Computed values

Crystal & Space group & System & Method & Remark & Result \\
\hline
monoclinic AlGaIn6N8 & Pm, monoclinic & neutral vacancy on the nitrogen sublattice (VN) (site 7 of 8), 32-atom simulation cell & PBEsol & - & computed widest band gap in the vicinity of the Fermi level 0.637 eV; computed energy gap between occupied and unoccupied states 0.000 eV \\
tetragonal Al2Te5 & I4/m, tetragonal & - & HSE06 & - & G_VRH 16.85 GPa; Young's modulus E in the Hill approximation 36.79 GPa; elastic stiffness constant C11 36.66 GPa; elastic stiffness constant C12 -7.92 GPa; elastic stiffness constant C13 7.13 GPa; elastic stiffness constant C33 62.42 GPa \\
triclinic BrI5In2K2 & P1, triclinic & - & HSE06 & - & E_f -1.10 eV per atom \\
Co9Nb2Ta & - & (0001) film, thickness: approx. 12 Å, indexing: ordered cell & HSE06 & - & computed electronic band gap 0.00 eV \\
Ni2AgSn4 & R-3m & - & PET-OMat-S (machine-learned potential) & - & bulk modulus B0 74 GPa \\
monoclinic Cd5HgTe6 & C2, monoclinic & - & MACE-MPA-0 (machine-learned potential) & - & G_VRH 12.22 GPa; Young's modulus E in the Hill approximation 32.70 GPa; isotropic Poisson ratio (VRH) 0.338; longitudinal wave speed cL in a polycrystal 2.948 km s⁻¹; polycrystalline transverse sound velocity 1.459 km s⁻¹; Debye temperature from elastic constants 146.6 K \\
Au6Cu5In & - & (001) film, approx. thickness: 13 Å, orientation: {110} (parent cubic basis), substitution: Pt for outermost Au & HSE06 & - & computed electronic band gap 0.00 eV \\
trigonal S3Se3Te2Zn8 & P3m1, trigonal & antimony incorporated on the tellurium sublattice (SbTe) (site 1 of 2), 1-in-6 replacement & r²SCAN & - & cell parameter a 3.997 angstrom; c 26.44 angstrom; ⟨dNN⟩ (dopant site, 4-fold coordination) 2.550 angstrom; relative change in volume per atom -0.257 % \\
rhombohedral Ca2PtRh3 & R-3m, rhombohedral & strontium incorporated on the calcium sublattice (SrCa), 1-in-8 replacement & HSE06 & - & substitution energy 0.48 eV \\
PdZn5 & Amm2 & - & r²SCAN & - & cell parameter a 4.300 angstrom; b-axis length 8.229 angstrom; c 4.720 angstrom; crystallographic density Dx 8.616 g/cc; average nearest-neighbor distance 2.666 angstrom; mean bond length at the Pd site for 12-fold coordination 2.701 angstrom \\
triclinic CdMg4S8Zn3 & P1, triclinic & - & HSE06 & - & hole effective mass (harmonic mean over directions) 0.576 m₀; mixing energy relative to MgCdS2 and MgZnS2 in the Cm structure 2.795 meV/atom \\
rhombohedral Cd7Se6Te & R3m, rhombohedral & neutral vacancy on the cadmium sublattice (VCd) (site 7 of 7), 42-atom simulation cell & PBEsol & doubtful & computed widest band gap in the vicinity of the Fermi level 0.266 eV \\
orthorhombic Au3Yb(100) & Pmmn, orthorhombic & d_slab = 4.9 Å & r²SCAN & doubtful & density of states within about 0.2 eV of the Fermi energy 3.463 states/eV per atom \\
orthorhombic Cd2MgSSe2 & Imm2, orthorhombic & arsenic incorporated on the selenium sublattice (AsSe), 1-in-10 replacement & r²SCAN & - & substitution energy 2.45 eV \\
orthorhombic Ag6Li3Zn5 & Amm2, orthorhombic & - & AM05 & - & density of states within about 0.4 eV of the Fermi energy 0.286 states/eV per atom \\
triclinic KMgH9C2O10 & P-1, triclinic & neutral vacancy on the hydrogen sublattice (VH) (site 1 of 5), 46-atom supercell, elemental reference states & PBEsol & - & ΔEf 2.76 eV \\